Simulation summary

- clean (110) facet of Cu, reaction Ru(EtCp)2 → Ru(EtCp)* + EtCp* (Ru(EtCp)2 = bis(ethylcyclopentadienyl)ruthenium), A = 1.08 nm² per cell: optB88-vdW//r2SCAN+rVV10 (remark: r2SCAN+rVV10 missed its lab check on barriers; crowded by its periodic images; the saddle covers only part of the step) activation barrier (from the adsorbed state) 1.12 eV
- bare Ru(0001), reaction Hf(NMe2)4 → C8H23HfN4* + H* (by C-H scission; Hf(NMe2)4 = tetrakis(dimethylamido)hafnium) at a full inhibitor layer of phenol (bound by phenol → C6H5O* + ½ H2; 2.5 per nm²), 1.57 nm² cell: r2SCAN+rVV10 Bader charge of the reacting Ru atom at the transition state 0.02 e, Bader charge of the reacting C atom at the transition state 0.58 e, Bader charge of the reacting H atom at the transition state -0.14 e
- non-crystalline HfO2 with an areal fluorine density of 6.7 atoms nm⁻², tricarbonyl(trimethylenemethane)ruthenium adsorbed, 1.19 nm² surface unit cell, gas-phase pressure of 10 Pa: transition-state theory on HSE06-D3(BJ)//r2SCAN+rVV10 (remark: not checked against measurements; one patch of a glass that a learned potential made; the slab has a lower form) log10 of the equilibrium fractional coverage by the intact molecule, ignoring reactions (250 °C) -3.6
- distorted bare cubic TaN(100) surface, reaction MoCl5 → MoCl4* + Cl* at a full inhibitor layer of butylphosphonic acid (bound by BuPO3H2 → PC4H10O3* + ½ H2; 5.2 per nm²), less one molecule per cell,, 1.54 nm² surface unit cell, gas-phase pressure of 10 Pa: transition-state theory on rev-vdW-DF2//r2SCAN+rVV10 (remark: not checked against measurements; each molecule is taken to wait as the bound ion; from a constrained structure, not a true saddle; its electronic state is in doubt; the adsorbed precursor is ionized, so this holds only at about one per cell; the ideal slab's distortion is peculiar to this cell; the product can fall back, so it assumes a further step that takes 1 s; the reference layer relaxed to a lower form; the top may be a constrained point on the way into the layer; with estimated vibrations) log10 of the net rate per site in s⁻¹, ignoring competing reactions (250 °C) -4.0, log10 of the net rate per site in s⁻¹, ignoring competing reactions (400 °C) -3.9, log10 of the net rate per site in s⁻¹, ignoring competing reactions (550 °C) -5.5
- hydroxylated (-111) surface of monoclinic ZrO2, with 4.5 bridging OH groups per nm², tetrakis(dimethylamido)zirconium adsorbed on a full inhibitor layer of butanethiol (bound by BuSH + OH* → C4H9S* + H2O; 3.0 per nm²), less one molecule per cell,, A = 1.33 nm² per cell: rev-vdW-DF2//r2SCAN+rVV10 (remark: not checked against measurements; it binds more strongly between the inhibitors) molecular adsorption energy (negative if bound) -1.17 eV
- amorphous SiO2 with 4.1 OH/nm², reaction O-H* + Ta(NtBu)(NMe2)3 → O-Ta(NtBu)(NMe2)2* + HNMe2 (Ta(NtBu)(NMe2)3 = (tert-butylimido)tris(dimethylamido)tantalum) at a full inhibitor layer of (dimethylamino)trimethylsilane (bound by SiMe3(NMe2) + H* → SiC3H9* + C2H7N; 2.8 per nm²), less one molecule per cell,, 1.45 nm² surface unit cell, gas-phase pressure of 10 Pa: transition-state theory on r2SCAN+rVV10 (remark: not checked against measurements; one patch of a glass that a learned potential made; the slab has a lower form; with estimated vibrations) Arrhenius activation energy of desorption of the gaseous product (250 °C) 0.63 eV, log10 of the prefactor of desorption of the gaseous product in s⁻¹ (250 °C) 18.3, log10 of the rate constant of desorption of the gaseous product in s⁻¹ (250 °C) 12.2
- bare W(110), reaction [C4H9S]* + WF6 → F* + [C4H9S]WF5* at a full inhibitor layer of butanethiol (bound by BuSH → C4H9S* + ½ H2; 6.1 per nm²), 1.48 nm² cell: rev-vdW-DF2//r2SCAN+rVV10 (remark: not checked against measurements) reaction energy (from the separated reactants to the adsorbed products) 0.46 eV, reaction energy (from the separated reactants to the separated products) 1.98 eV
- amorphous Ta2O5 with 4.7 OH per nm², carrying the product of Ru(PhEt)(Et-chd) → RuC8H12* + C8H10* (and then C8H10 leaves to the gas), reaction Ru(Et-chd)* + H2 → RuH(Et-chd·H)*, A = 1.27 nm² per cell: r2SCAN+rVV10 (remark: not checked against measurements; one patch of a glass that a learned potential made; the path runs on past a lower product; the precursor's own reaction is doubtful; the slab has a lower form) reaction energy (from the separated reactants to the adsorbed products) 0.50 eV
- La2O3(0001) (hexagonal, hydroxylated, 10.0 OH/nm²), reaction [C4H9S]* + Ru(EtCp)2 → EtCp* + [C4H9S]Ru(EtCp) (Ru(EtCp)2 = bis(ethylcyclopentadienyl)ruthenium) at a full inhibitor layer of butanethiol (bound by BuSH + OH* → C4H9S* + H2O; 5.8 per nm²), 1.20 nm² surface unit cell, gas-phase pressure of 10 Pa: transition-state theory on HSE06-D3(BJ)//r2SCAN+rVV10 (remark: not checked against measurements; crowded by its periodic images; from a constrained structure, not a true saddle; the final products' energy is unknown; the slab has a lower form; the surface has many forms, and lower ones may exist; with estimated vibrations) log10 of the net rate per site in s⁻¹, ignoring competing reactions (150 °C) -124.9, log10 of the net rate per site in s⁻¹, ignoring competing reactions (250 °C) -101.3, log10 of the net rate per site in s⁻¹, ignoring competing reactions (350 °C) -85.3
- bare TiN(100), reaction [I]* + Ru(EtCp)2 → EtCp* + [I]Ru(EtCp) (Ru(EtCp)2 = bis(ethylcyclopentadienyl)ruthenium) at a full inhibitor layer of iodoethane (bound by EtI → C2H5* + I*; 1.7 per nm²), 1.78 nm² cell, gas at 10 Pa: transition-state theory on rev-vdW-DF2//r2SCAN+rVV10 (remark: not checked against measurements; no saddle was found; the products lie above the transition state; with estimated vibrations) log10 of the reaction probability per collision (250 °C) -20.3
- wurtzite CoO(0001) with 5.7 bridging OH per nm² (a model of cobalt's native oxide), carrying the product of MoOF4 → MoOF3* + F*, reaction MoOF3* + H2 → MoHF3(OH)*, A = 1.40 nm² per cell: r2SCAN+rVV10 (remark: the precursor's own reaction is doubtful) H-O distance at the transition state (a bond that the reaction forms) 1.23 Å, Mo-H distance at the transition state (a bond that the reaction forms) 1.96 Å, H-H distance at the transition state (a bond that the reaction breaks) 1.03 Å, lower bound on the transition state's imaginary frequency 1392 cm-1
- amorphous Si3N4 surface with 4.3 F atoms and 4.3 NH groups per nm², reaction N-H* + RuCp2 → N-Ru(C5H5)* + CpH (RuCp2 = bis(cyclopentadienyl)ruthenium), 1.16 nm² surface unit cell, gas-phase pressure of 10 Pa: transition-state theory on r2SCAN+rVV10 (remark: this method missed its lab check on sticking probabilities; a higher saddle may lie on the way; its edge-sharing tetrahedra may be unusually reactive; one patch of a glass that a learned potential made; the product can fall back, so it assumes a further step that takes 1 s; the slab has a lower form) log10 of the net rate per site in s⁻¹, ignoring competing reactions (150 °C) -23.5, log10 of the net rate per site in s⁻¹, ignoring competing reactions (250 °C) -19.0, log10 of the net rate per site in s⁻¹, ignoring competing reactions (350 °C) -15.1, log10 of the net rate per site in s⁻¹, ignoring competing reactions (450 °C) -12.5
- amorphous Al2O3 with 7.2 OH per nm², carrying the product of O-H* + CoCp2 → O-Co(C5H5)* + CpH, reaction Co(C5H5)* + H2 → CoH* + CpH, 1.11 nm² cell: ωB97M-V//r2SCAN+rVV10 (remark: not checked against measurements; a spin crossing wasn't calculated; its electronic state is in doubt; one patch of a glass that a learned potential made; the precursor's own reaction is doubtful; the reference surface isn't in its lowest form; the reference surface relaxed to a lower form; the slab has a lower form; the surface rearranged as it relaxed) transition-state energy (relative to the separated reactants) 1.38 eV
- W native oxide, modeled as a-WO3 with 4.1 OH/nm², reaction [C2H3O2]* + MoCl5 → Cl* + [C2H3O2]MoCl4 at a full inhibitor layer of acetic acid (bound by AcOH + OH* → C2H3O2* + H2O; 3.4 per nm²), 1.46 nm² surface unit cell, gas-phase pressure of 10 Pa: transition-state theory on r2SCAN+rVV10 (remark: not checked against measurements; from a constrained structure, not a true saddle; one patch of a glass that a learned potential made; with estimated vibrations) log10 of the prefactor of the reaction from the adsorbed state in s⁻¹ (400 °C) 13.2, log10 of the rate constant of the reaction from the adsorbed state in s⁻¹ (400 °C) -0.7
- OH/H2O-terminated GaN(0001), with OH on 3/4 and H2O on 1/4 of the topmost Ga atoms, reaction O-H* + MoO2Cl2 → O-MoO2Cl* + HCl, 1.05 nm² surface unit cell, gas-phase pressure of 10 Pa: transition-state theory on HSE06-D3(BJ)//r2SCAN+rVV10 (remark: not checked against measurements; other bonds change too; the polar slab has an unscreened field; the slab has a lower form) Arrhenius activation energy of desorption of the gaseous product (250 °C) 0.34 eV, log10 of the rate constant of desorption of the gaseous product in s⁻¹ (250 °C) 12.3
- bare Mo(110), MoCl5 adsorbed on a full inhibitor layer of octylphosphonic acid (bound by OctPO3H2 → PC8H18O3* + ½ H2; 5.9 per nm²), 1.54 nm² cell: r2SCAN+rVV10 (remark: the adsorbed precursor is ionized, so this holds only at about one per cell) shortest distance from the molecule's Mo to an inhibitor's H 2.87 Å, height of the precursor's Mo above the undisturbed layer's top heavy atom 3.0 Å, net Bader charge of the adsorbed molecule -0.47 e